Computed values

Compound  Symmetry  Functional  Remark  Result
Ga2CuAsTe2  I-4m2  r²SCAN with spin–orbit coupling  The undoped crystal's own electrons and holes change the coefficient by 10 μV/K or more up to 10¹⁹ per cm³ at 600 K and up to 10¹⁹ at 900 K, and the second set's often at heavier doping and lower temperature too. Those values, of which some even have their sign reversed, hang on the gap, and on giving electrons and holes the same relaxation time. r2SCAN usually makes a gap too narrow. HSE06 gives these bands a gap of 0.77 eV  undoped carriers of each sign (300 K) 5.2e+15 per cm³; undoped carriers of each sign (600 K) 5.4e+17 per cm³; undoped carriers of each sign (900 K) 4.5e+18 per cm³
AuAgBaSe2  Cmme  HSE06 with spin–orbit coupling  -  undoped carriers of each sign (600 K) 2e+14 per cm³; undoped carriers of each sign (900 K) 2.4e+16 per cm³